Computed values

Within PBEsol, anatase TiO2 ((001) film strained 50% of the way to the lattice of LaNiO3, space group I41/amd, the ideal anatase cell's axes a ≤ b, single domain at 0 K and fixed strain) (remark: the same calculation in r2SCAN+rVV10 missed its lab check) is found to have a permittivity between fields of ±1 MV/cm (normal to the film) of 29.5, a polarization induced by 1 MV/cm (normal to the film) of 2.52 μC/cm² and an energy density stored at 1 MV/cm (normal to the film) of 1.26 J/cm³.
the perovskite modification of CaHfO3 ((110) film at -2% biaxial strain, space group Pnma, pseudocubic axes a ≤ b, single domain at 0 K and fixed strain) was studied in PBEsol (remark: not checked against measurements), where its permittivity between fields of ±1 MV/cm (normal to the film) equals 25.4, its polarization induced by 1 MV/cm (normal to the film) equals 2.16 μC/cm² and its energy density stored at 1 MV/cm (normal to the film) equals 1.08 J/cm³.
anatase-phase TiO2 with nitrogen substituting for 2 of the oxygen atoms and 1 oxygen vacancy in 8 formula units (lowest arrangement found, stress-free, space group C2/m, the ideal anatase cell's axes a ≤ b, single domain at 0 K and fixed strain) was studied in PBEsol (remark: the same calculation in r2SCAN+rVV10 missed its lab check), where its permittivity between fields of ±1 MV/cm (along b) equals 77.0, its polarization induced by 1 MV/cm (along b) equals 6.73 μC/cm² and its energy density stored at 1 MV/cm (along b) equals 3.21 J/cm³.
Within r²SCAN+rVV10 with PBEsol's Born charges and ε∞, TiO2 (structure type: anatase) ((100) film at -3% biaxial strain, space group Imma, the ideal anatase cell's axes, single domain at 0 K and fixed strain) (remark: this method missed its lab check; its symmetry isn't settled) is found to have a permittivity between fields of ±1 MV/cm (normal to the film) of 92.1, a polarization induced by 1 MV/cm (normal to the film) of 8.06 μC/cm² and an energy density stored at 1 MV/cm (normal to the film) of 3.91 J/cm³.
Within r²SCAN+rVV10 with PBEsol's Born charges and ε∞, rutile TiO2 with 2 Al for Ti and 1 O vacancy in 8 formula units (lowest arrangement found, (101) film strained 50% of the way to the lattice of IrO2, space group P1, the ideal rutile cell's axes, single domain at 0 K and fixed strain) (remark: this method missed its lab check; undoped rutile TiO2 comes out much too soft) is found to have a permittivity between fields of ±1 MV/cm (normal to the film) of 58.8, a polarization induced by 1 MV/cm (normal to the film, in the stiffer sense) of 5.01 μC/cm² and an energy density stored at 1 MV/cm (normal to the film, in the stiffer sense) of 2.45 J/cm³.
Within PBEsol, rutile TiO2 with 2 Sc for Ti and 1 W for Ti in 8 formula units (lowest arrangement found, stress-free, space group Imm2, the ideal rutile cell's axes a ≤ b, single domain at 0 K and fixed strain) (remark: the same calculation in r2SCAN+rVV10 missed its lab check; the cell is polar, so this may be a frozen ferroelectric's response; undoped rutile TiO2 comes out much too soft) is found to have a permittivity between fields of ±1 MV/cm (along c) of 124, a polarization induced by 1 MV/cm (along c) of 10.90 μC/cm² and an energy density stored at 1 MV/cm (along c) of 5.32 J/cm³.
Within PBEsol, perovskite-phase BaTiO3 with Sn occupying 4 of the Ti sites in 8 formula units (one quasi-random cell, stress-free, space group Cc, pseudocubic axes a ≤ b ≤ c, single domain at 0 K and fixed strain) (remark: the same calculation in r2SCAN+rVV10 missed its lab check; the cell is polar, so this may be a frozen ferroelectric's response) is found to have a permittivity between fields of ±1 MV/cm (along a) of 32.8, a polarization induced by 1 MV/cm (along a, in the stiffer sense) of 2.72 μC/cm², an energy density stored at 1 MV/cm (along a, in the stiffer sense) of 1.35 J/cm³, a polarization induced by 1 MV/cm (along a, in the softer sense) of 2.91 μC/cm² and an energy density stored at 1 MV/cm (along a, in the softer sense) of 1.47 J/cm³.
Within LDA, perovskite-phase SrTiO3 with Zr occupying 3 of the Ti sites in 8 formula units (one quasi-random cell, stress-free, space group P1, pseudocubic axes a ≤ b ≤ c, single domain at 0 K and fixed strain) (remark: the same calculation in r2SCAN+rVV10 missed its lab check; seems to include a switch that may be irreversible; the cell is polar, so this may be a frozen ferroelectric's response; omits the quantum motion that keeps real SrTiO3 non-polar) is found to have a permittivity between fields of ±1 MV/cm (along c) of 124, a polarization induced by 1 MV/cm (along c, in the stiffer sense) of 5.90 μC/cm², an energy density stored at 1 MV/cm (along c, in the stiffer sense) of 2.89 J/cm³, a polarization induced by 1 MV/cm (along c, in the softer sense) of 15.84 μC/cm² and an energy density stored at 1 MV/cm (along c, in the softer sense) of 4.80 J/cm³.